Computed values

crystal; space group; case; functional; remark; result
Bi4SiGeO10; Cm; -; DFT (PBEsol); -; "hole mass (harmonic mean over directions) 1.424 m_e; median energy of the optical transitions 6.666 eV; energy of mixing from Bi2SiO5 and Bi2GeO5 in the Cmc21 structure 3.541 meV/atom"
dicobalt boride (Co2B); I4/mcm; (100) surface, 7.4 Å film; HISS; doubtful; work function 3.5 eV
ordered Sn0.4375Ge0.375Si0.1875; P3m1; -; r2SCAN meta-GGA; -; "lattice constant a 4.244 Å; lattice constant c 28.12 Å"
SrAg3Ga9; P-1; neutral Ga vacancy (5-fold site), 26-atom cell; HSE12s; doubtful: a label or description may not fit the structure that was computed; density of states within about 0.4 eV of the Fermi level 0.281 states/eV per atom
GaB2P3; P3m1; v_B^{0} (site 2 of 4), 48-atom cell, from the pure elements; PET-OMAD-S (machine-learned potential); -; defect formation energy 3.3 eV
Ru2Si (001); C2/m; 16.2 Å film; HSE12s; -; computed band gap 0.0 eV
TaVGe; Imma; -; PET-OMat-S (machine-learned potential); -; volume 15 Å³ per atom
Zn4S2SeTe; P-4m2; As_S, 1 in 8; HSE06 hybrid DFT; doubtful: it includes the strain energy of another functional's geometry; substitution energy 2.4 eV
Ni2PtRhGe2; P4mm; Al_Ge (next to 4 Ni, 4 Pt and 1 Rh), 25% Al; TM; -; density of states within about 0.4 eV of the Fermi level 0.599 states/eV per atom
Sn2BaGe2; I4/mmm; -; DFT (PBEsol); -; density of states within about 0.4 eV of the Fermi level 0.379 states/eV per atom
Bi2NiAu; P-3m1; -; HSEsol+SOC; -; "density of states within about 0.2 eV of the Fermi level 0.356 states/eV per atom; mean Fermi velocity 7.209 10⁵ m/s"
AlAgCoTi (110); P4mm; 12.1 Å film; r2SCAN meta-GGA; -; computed band gap 0.0 eV
MgPb2Se3; P-3m1; -; WC; -; "computed widest gap near the Fermi level 0.274 eV; computed gap between filled and empty levels 0.274 eV"
ZrWO4; I41/amd; (110) surface, 3.5 Å film; HSE06 hybrid DFT; -; ionization potential 3.7 eV
RhAl5; I4/mcm; -; optB88-vdW; -; density of states within about 0.4 eV of the Fermi level 0.333 states/eV per atom
Ta2Co3Sn; P63/mmc; -; HSE06 hybrid DFT; -; computed band gap 0.0 eV